With r2SCAN, we obtain for MgTa2S4 [Imm2] a formation enthalpy of -1.3 eV/atom.